Simulation summary

| crystal | case | method | electron affinity χ [eV] |
|---|---|---|---|
| elemental silicon (Si) | (110) face, H-passivated thin film, t = 9.6 Å | DFT-HSE06 | 3.4 |